AlN (P6$_{3}$mc), wurtzite-type, equal biaxial tensile strain parallel to (11$\bar{2}$0), out-of-plane lattice parameter optimized
functional: r²SCAN
length of the most stretched Al–N bond at 10% biaxial strain: 2.046 Å
length of the most stretched Al–N bond at 12% biaxial strain: 2.091 Å
length of the most stretched Al–N bond at 14% biaxial strain: 2.143 Å
length of the most stretched Al–N bond at 16% biaxial strain: 2.222 Å
length of the most stretched Al–N bond at 18% biaxial strain: 2.281 Å
length of the most stretched Al–N bond at 20% biaxial strain: 3.380 Å